Relaxed structures from a DFT study of amorphous Ni60Al15N25; melt-quenched, begun with parallel moments

They can include metastable forms, forms that only their symmetry keeps from distorting, and reference structures, such as a clean host or a free molecule. Many lattices were held, and may come from another functional. Learned potentials proposed many of the starting structures, and made any amorphous part.

A cell of the glass (21 Al, 35 N and 84 Ni atoms), relaxed in PBEsol with its volume free:
140
Lattice="11.3777 0 0 0 11.3777 0 0 0 11.3777" pbc="T T T"
Ni 6.433 7.237 0.074
Al 2.093 0.359 0.191
N 0.277 4.727 0.224
Ni 0.189 8.447 0.388
Ni 8.451 5.821 0.711
Ni 2.578 8.265 0.828
Ni 5.174 9.4 0.896
N 9.288 0.304 0.968
Ni 4.935 0.45 1.115
Al 11.001 1.041 1.057
Ni 7.889 3.225 1.106
N 7.947 7.544 1.105
Al 7.518 0.887 1.321
Al 3.89 2.981 1.319
N 6.429 10.734 1.323
Ni 0.614 6.215 1.423
N 3.174 1.259 1.463
N 9.281 4.298 1.462
Al 4.459 6.493 1.51
Ni 6.104 4.687 1.624
Ni 7.591 9.225 1.63
N 0.917 11.117 1.554
Ni 9.987 10.026 1.695
Al 0.869 3.933 1.868
N 1.085 7.869 1.865
N 4.083 8.299 1.93
Ni 2.901 4.851 2.329
N 0.175 2.314 2.362
Ni 5.99 2.341 2.496
Ni 7.281 6.767 2.603
Ni 0.955 9.571 2.577
Al 1.669 1.042 2.7
Ni 9.737 3.079 2.735
Ni 9.857 5.515 2.691
Ni 2.344 7.247 3.083
Ni 6.095 10.577 3.118
Ni 3.681 9.621 3.165
Ni 4.094 0.921 3.333
N 6.656 5.221 3.31
N 10.555 9.406 3.322
N 3.884 6.096 3.406
Ni 11.195 7.63 3.371
N 4.429 2.739 3.478
Ni 7.561 3.724 3.745
Al 8.762 10.128 3.792
Ni 5.05 4.448 3.853
Ni 0.777 5.236 3.921
Ni 4.812 7.615 3.916
N 10.494 6.115 4.248
Ni 7.084 8.573 4.189
N 3.322 10.992 4.244
Al 0.231 2.808 4.332
N 5.389 9.313 4.321
Ni 2.874 3.167 4.443
N 9.008 0.495 4.536
N 1.103 1.032 4.483
Ni 9.087 7.298 4.62
Ni 1.642 10.65 4.732
Ni 9.274 2.294 4.943
Ni 6.624 6.133 4.915
Ni 10.817 0.467 5.012
Ni 7.287 1.067 5.044
Al 3.055 5.484 5.005
Ni 5.14 2.282 5.144
Ni 9.438 4.751 5.116
Ni 10.95 9.355 5.132
Ni 1.848 8.281 5.193
Ni 6.248 10.403 5.591
N 7.581 7.567 5.665
Ni 11.189 6.765 5.827
Ni 3.926 0.242 5.868
Ni 4.347 9.025 5.935
N 5.757 0.753 6.002
Al 7.281 3.376 6.119
Ni 1.613 1.345 6.223
Ni 1.277 4.117 6.159
Ni 8.943 10.964 6.186
Ni 5.084 4.41 6.311
N 3.132 7.752 6.373
N 8.629 4.602 6.828
Ni 8.529 6.419 6.849
Ni 4.559 6.678 6.778
Al 3.386 2.773 6.921
Ni 2.016 6.432 6.946
Al 2.242 10.246 6.938
Al 10.733 1.879 6.958
N 0.413 5.524 7.123
Al 6.551 8.263 7.118
Al 9.681 8.748 7.092
Ni 11.309 10.837 7.211
Ni 0.719 8.529 7.33
Ni 10.386 4.385 7.367
Ni 8.295 1.479 7.551
Ni 5.379 1.427 7.653
Ni 7.107 10.577 7.792
N 5.182 5.322 7.864
Al 4.721 10.354 7.988
Ni 3.232 8.316 8.11
Ni 1.336 2.762 8.208
Ni 10.866 6.742 8.213
Ni 2.752 0.705 8.36
Ni 8.152 3.698 8.413
N 7.468 7.123 8.379
Ni 5.684 3.742 8.664
Ni 3.558 5.166 8.728
Ni 9.39 10.863 8.664
Ni 1.1 5.109 8.769
Ni 10.163 2.689 9.034
N 11.134 10.47 9.021
Ni 5.803 6.488 9.074
Ni 8.142 8.754 9.128
Ni 1.514 9.994 9.248
Ni 0.241 0.815 9.277
N 8.41 2.098 9.256
N 5.462 2.041 9.502
Ni 3.674 2.74 9.547
Al 8.891 6.492 9.463
Ni 10.701 8.753 9.53
N 7.726 10.529 9.509
N 2.308 3.969 9.616
Ni 6.963 0.879 9.735
Al 1.593 7.55 9.773
Ni 4.566 0.452 9.996
N 8.44 4.771 9.961
Ni 6.084 9.761 9.957
N 2.863 11.062 10.017
Ni 3.706 9.427 10.213
Al 0.669 3.241 10.446
Ni 3.886 7.021 10.456
Al 6.733 4.765 10.649
Ni 11.049 6.333 10.594
N 5.129 8.342 10.705
Ni 9.004 1.562 10.863
N 0.73 1.522 11
Ni 2.132 5.302 11.031
Ni 8.747 10.474 11
Ni 9.837 4.197 11.062
Ni 4.45 4.753 11.153
Ni 5.829 2.571 11.25
Ni 9.229 8.074 11.361

A cell of the glass (21 Al, 35 N and 84 Ni atoms), relaxed in PBEsol with its volume free:
140
Lattice="11.389 0 0 0 11.389 0 0 0 11.389" pbc="T T T"
Ni 2.744 1.555 0.005
Ni 7.115 5.108 0.08
N 3.686 5.757 0.082
Ni 11.124 9.236 0.504
N 5.764 2.113 0.557
Ni 8.934 3.307 0.714
Ni 6.154 10.266 0.84
Al 6.758 7.469 0.979
Ni 4.45 8.451 0.993
Ni 2.317 5.053 1.059
Ni 11.096 2.004 1.164
Al 11.21 4.397 1.417
Ni 9.048 5.554 1.402
Ni 2.069 9.138 1.367
Ni 4.808 5.933 1.508
N 8.215 8.426 1.585
Al 6.564 3.368 1.725
Ni 8.683 1.237 1.751
Ni 0.378 6.771 1.767
N 0.556 10.201 1.765
Ni 8.503 10.205 1.767
Ni 1.543 0.307 1.871
N 3.005 1.377 1.889
Al 4.853 1.369 1.979
Ni 1.903 2.857 2.045
N 5.643 11.119 2.329
Ni 2.715 6.949 2.517
Al 9.557 7.676 2.644
Ni 10.682 11.321 2.559
Ni 6.903 5.661 2.738
N 3.609 8.546 2.669
Ni 3.807 4.21 2.919
N 5.283 2.819 3.094
Ni 8.656 3.848 3.095
N 8.917 11.387 3.116
Ni 1.395 4.961 3.204
N 8.702 5.837 3.171
Ni 0.152 9.045 3.152
Ni 5.04 9.635 3.166
N 5.133 5.531 3.26
Ni 7.095 11.235 3.439
Al 0.291 1.973 3.619
Ni 10.512 5.515 3.602
Ni 2.568 9.691 3.692
Ni 2.74 1.011 3.778
Ni 9.301 1.598 3.977
Ni 6.866 2.336 4.055
N 9.758 8.764 4.209
N 4.876 6.185 4.411
Ni 1.011 6.99 4.413
Ni 4.014 7.816 4.365
Ni 2.219 3.232 4.588
N 1.237 8.883 4.709
Ni 9.565 10.541 4.728
Al 4.612 2.97 4.849
N 8.344 3.044 4.792
Ni 0.755 10.907 4.764
Ni 8.259 5.903 4.944
Al 2.886 5.683 5.03
N 5.404 9.964 5.025
N 6.444 10.754 5.142
Ni 6.223 7.174 5.228
Ni 10.04 3.591 5.29
N 2.302 0.361 5.381
N 0.452 2.833 5.41
Ni 11.044 8.527 5.595
Ni 3.762 10.716 5.627
Ni 8.671 8.392 5.687
Ni 0.774 4.653 5.783
Ni 5.736 0.91 5.882
Ni 10.732 1.251 5.995
Ni 7.289 3.893 6.024
Ni 5.187 5.207 5.986
Al 10.339 6.079 5.958
Ni 2.37 8.371 6.037
Ni 8.316 1.771 6.212
N 9.224 0.195 6.327
Ni 3.25 1.678 6.251
N 7.624 7.075 6.298
Ni 4.977 8.856 6.45
Ni 7.608 10.627 6.678
Ni 3.051 4.15 6.808
Ni 1.591 0.006 7.022
Ni 1.149 2.517 7.101
Ni 5.185 2.94 7.125
Ni 0.817 6.778 7.078
Ni 10.044 10.105 7.123
N 6.217 4.538 7.39
Ni 8.297 5.854 7.453
N 3.505 8.056 7.458
Al 9.93 3.057 7.793
Ni 7.243 8.201 7.767
Ni 0.861 9.133 7.753
Al 6.755 1.135 7.97
Al 9.807 7.927 7.988
N 0.163 10.738 7.955
Ni 4.335 0.732 8.116
Al 3.305 9.859 8.116
Ni 9.158 0.681 8.206
Ni 2.744 6.558 8.433
Ni 4.926 7.533 8.425
Ni 5.809 10.281 8.429
Ni 1.223 4.39 8.494
Al 4.711 5.055 8.496
Ni 10.516 5.746 8.528
N 8.98 4.443 8.639
Ni 0.085 0.948 8.741
Ni 3.094 2.781 8.784
N 0.961 6.139 8.825
N 0.068 2.832 8.949
Al 7.18 3.967 8.972
Al 8.158 10.121 9.164
N 6.448 7.299 9.3
Ni 2.345 0.404 9.361
N 6.616 2.249 9.386
Ni 10.753 10.066 9.511
Ni 0.389 7.69 9.573
N 3.77 1.448 9.812
Ni 8.127 6.928 9.778
N 5.828 4.658 10.141
Ni 2.977 4.717 10.179
Ni 1.821 9.576 10.169
Ni 10.099 2.143 10.252
Ni 6.375 8.818 10.269
Al 5.073 2.883 10.391
N 10.365 8.484 10.428
Ni 4.277 10.216 10.415
N 6.152 10.719 10.368
Al 9.461 4.796 10.459
Ni 5.245 6.466 10.584
Al 1.063 3.126 10.657
Ni 0.68 5.554 10.677
Al 6.922 1.104 10.861
Al 0.542 0.234 11.058
Ni 2.697 7.246 11.088
Ni 9.398 11.315 11.099
Ni 8.772 8.9 11.202
N 3.124 9.045 11.217
N 8.697 1.62 11.333
Ni 10.183 6.892 11.266

A cell of the glass (21 Al, 35 N and 84 Ni atoms), relaxed in PBEsol with its volume free:
140
Lattice="11.3431 0 0 0 11.3431 0 0 0 11.3431" pbc="T T T"
Ni 10.84 0.119 0.249
Al 2.108 9.209 0.211
Ni 8.555 1.004 0.349
Ni 6.569 8.324 0.254
Al 9.653 4.304 0.386
Ni 0.011 7.919 0.394
N 0.479 1.716 0.488
N 3.196 10.714 0.469
Ni 0.421 5.406 0.649
N 3.68 5.932 0.676
Al 3.915 2.634 0.938
N 8.004 9.43 0.888
Ni 1.895 0.597 1.116
Ni 2.309 6.937 1.325
Ni 6.316 1.821 1.402
Ni 6.723 10.623 1.385
Ni 1.363 3.125 1.549
Ni 9.721 6.574 1.529
Ni 4.42 0.151 1.604
Ni 10.386 2.246 1.569
Ni 5.167 6.559 1.557
N 1.223 8.415 1.768
Ni 5.746 4.111 1.888
Ni 9.1 10.552 1.931
Ni 8.128 3.339 1.987
Al 4.992 8.847 2.065
Ni 0.334 10.058 2.051
Ni 3.36 4.832 2.172
Ni 7.46 5.856 2.222
Ni 7.644 8.495 2.426
N 5.919 0.434 2.623
N 2.999 2.952 2.633
Ni 10.349 4.491 2.752
N 10.541 11.227 2.834
N 6.31 7.267 2.88
N 9.494 2.893 3.038
Al 1.163 5.452 2.972
N 10.674 6.37 3.08
Ni 0.658 0.845 3.336
Ni 3.034 1.24 3.364
Al 0.107 8.077 3.406
N 3.859 9.168 3.464
Ni 9.532 1.188 3.694
Al 2.218 10.095 3.67
Al 7.442 10.951 3.791
Ni 5.931 1.673 3.908
Ni 1.688 3.176 3.942
Ni 4.369 3.501 3.894
Ni 6.978 3.949 3.897
Al 5.443 5.755 3.86
Ni 4.951 10.706 4.054
Ni 9.053 6.068 4.161
Ni 9.946 10.124 4.157
Ni 6.535 8.329 4.528
Ni 2.872 5.262 4.747
N 1.468 8.59 4.675
Ni 9.339 3.614 4.786
N 2.977 0.085 4.884
Al 3.484 8.078 4.942
Ni 0.249 4.651 5.178
N 4.356 6.454 5.188
N 7.604 6.988 5.245
Ni 8.947 8.169 5.182
Al 11.162 2.249 5.263
Ni 7.959 1.623 5.498
Ni 3.853 1.715 5.562
N 7.604 3.46 5.555
N 9.892 5.184 5.641
Ni 1.348 6.963 5.62
N 3.989 3.52 5.733
Ni 11.3 9.004 5.809
Ni 1.593 0.913 5.9
Ni 5.847 3.119 5.889
Ni 7.256 5.332 5.911
N 9.585 9.672 6.023
Ni 7.71 10.124 6.002
Ni 5.862 0.547 6.131
N 1.669 5.277 6.147
Ni 9.836 0.128 6.234
Ni 2.156 3.495 6.406
Ni 10.464 6.605 6.517
Ni 5.436 9.471 6.508
Al 3.39 10.76 6.632
N 3.605 8.879 6.654
N 11.313 1.108 6.839
Al 5.095 6.144 6.914
Ni 7.011 7.613 6.875
Ni 10.304 4.261 7.241
N 6.532 10.671 7.329
Ni 7.939 3.396 7.361
Ni 4.308 3.894 7.498
Al 2.299 8.079 7.706
Ni 0.33 10.831 7.662
Ni 7.752 0.593 7.75
Ni 1.219 5.786 7.81
Al 9.11 8.891 7.77
Ni 9.829 1.858 7.853
Ni 3.262 1.596 7.966
Al 5.999 2.209 8.113
Al 8.276 5.942 8.109
N 9.744 7.176 8.181
Ni 0.056 8.081 8.244
Ni 0.848 2.123 8.327
Ni 4.99 11.111 8.447
N 1.197 9.461 8.523
Ni 4.573 8.519 8.561
N 10.644 3.247 8.774
Al 2.402 3.999 8.832
Ni 6.26 4.552 8.771
Ni 6.821 9.519 8.79
Ni 3.842 5.882 8.931
Ni 2.364 10.793 8.94
N 2.131 1.166 9.327
N 3.113 7.497 9.322
N 8.713 9.816 9.3
N 4.872 1.391 9.374
Ni 9.182 4.182 9.436
Ni 6.282 6.939 9.381
Al 9.549 0.127 9.502
Ni 8.012 2.132 9.54
Ni 0.318 4.375 9.808
Al 10.486 6.412 9.806
Ni 4.29 3.091 9.891
N 5.745 8.618 10.003
Ni 1.598 6.716 10.102
Ni 0.293 9.773 10.074
N 6.653 5.409 10.338
Ni 10.589 2.243 10.414
Ni 6.211 0.602 10.505
Ni 3.683 0.713 10.602
Ni 1.825 2.386 10.646
Ni 4.021 7.537 10.947
Ni 4.742 9.884 10.946
Ni 4.999 5.085 11.009
Ni 8.129 6.16 11.015
Al 9.321 9.204 10.951
N 7.188 2.007 11.144
Ni 7.143 3.837 11.163
Ni 2.568 4.695 11.157
N 9.59 7.371 11.169
